DFT results

Fe3Al (Fm-3m), Zr substituting for Al, 1 in 8
functional: mBEEF
remark: doubtful: it includes the strain energy of another functional's geometry
energy of substitution: 1.00 eV

HfZr2TaSe8 (hafnium zirconium tantalum selenide) (P2/m), Sb substituting for Se (site 3 of 4), 1 in 16
functional: rev-vdW-DF2
remark: doubtful
energy of substitution: 1.71 eV

cubic antiperovskite Ca3GeO (Pm-3m), Zr substituting for Ca, 1 in 21
functional: PET-OMat-S (machine-learned potential)
energy of substitution: 1.75 eV

ScInTe2 (scandium indium telluride) (R3m), Bi substituting for Te (site 1 of 2), 1 in 14
functional: DFT (PBEsol)
energy of substitution: 1.41 eV

Bi2Si3O9 (P6_3/m), Cr substituting for Bi, 1 in 4
functional: vdW-DF-cx
remark: doubtful: it includes the strain energy of another functional's geometry
energy of substitution: -0.21 eV

LaYPd5Ga2 intermetallic (P4/mmm), Cd substituting for Ga, 1 in 8
functional: DFT (r2SCAN)
energy of substitution: 1.33 eV

HfSn3S7Se (Cm), Sb substituting for S (site 5 of 7), 1 in 14
functional: DFT (r2SCAN)
remark: doubtful: it includes the strain energy of another functional's geometry
energy of substitution: 2.29 eV

FeCo2 intermetallic (P-3m1), Ru substituting for Fe, 1 in 12
functional: DFT (r2SCAN)
energy of substitution: 0.78 eV

CsAgTeS3 (P2_1/c), Sb substituting for S (site 3 of 3), 1 in 12
functional: AM05
remark: doubtful: it includes the strain energy of another functional's geometry
energy of substitution: 1.68 eV

ThBrCl (P21/m), I substituting for Br, 1 in 8
functional: r2SCAN+D3(BJ)
energy of substitution: 0.67 eV

HfSnS2Se2 (P-3m1), Sb substituting for Sn, 1 in 4
functional: SevenNet-l3i5+D3(BJ) (machine-learned potential)
energy of substitution: 0.85 eV

ordered Cd0.375Hg0.125Zn0.5Te (R3m), Ga substituting for Zn (site 2 of 4), 1 in 12
functional: DFT (LDA)
remark: doubtful: it includes the strain energy of another functional's geometry
energy of substitution: 0.94 eV

FrKAu4P2 (francium potassium gold phosphide) (I-4m2), Cd substituting for Au, 1 in 16
functional: vdW-DF-cx
remark: doubtful: it includes the strain energy of another functional's geometry
energy of substitution: 1.10 eV

rh-indium sesquioxide, Be substituting for In, 1 in 12
functional: DFT (r2SCAN)
energy of substitution: 1.68 eV

D019 MoIr3, Fe substituting for Ir, 1 in 18
functional: rev-vdW-DF2
remark: doubtful: it includes the strain energy of another functional's geometry
energy of substitution: 0.27 eV

Ga5Al3P5As3 (P1), Si substituting for Al (next to 1 As, 1 Ga and 2 P), 1 in 6
functional: DFT (LDA)
remark: doubtful: it includes the strain energy of another functional's geometry
energy of substitution: 1.02 eV

MgCu2 intermetallic (P6_3/mmc), Mn substituting for Mg, 1 in 12
functional: DFT (PBEsol)
energy of substitution: 1.16 eV

LaYIrZn intermetallic (F-43m), Gd substituting for La, 1 in 8
functional: DFT (r2SCAN)
energy of substitution: -0.24 eV

GeSb4Se4 (P-3m1), Pb substituting for Ge, 1 in 4
functional: SCAN+rVV10
energy of substitution: -0.62 eV

Ti4MoC4N (R-3m), W substituting for Mo, 1 in 4
functional: DFT (r2SCAN)
energy of substitution: -0.01 eV

Rh3Al intermetallic (P4/mbm), Pb substituting for Al, 1 in 8
functional: hybrid DFT (HSE06)
remark: doubtful: it includes the strain energy of another functional's geometry
energy of substitution: 2.63 eV

Sr2Pt3Al4Ge (P-4m2), Zn substituting for Ge, 1 in 4
functional: DFT (PBEsol)
remark: doubtful
energy of substitution: 0.24 eV

SrMgRh2Ge2 (strontium magnesium rhodium germanide) (P4mm), Ga substituting for Ge (site 1 of 2), 1 in 8
functional: hybrid DFT (HSE06)
remark: doubtful: it includes the strain energy of another functional's geometry
energy of substitution: -0.01 eV

Y6As5S (C2/m), Gd substituting for Y (site 2 of 2), 1 in 18
functional: SevenNet-0 (machine-learned potential)
energy of substitution: -0.02 eV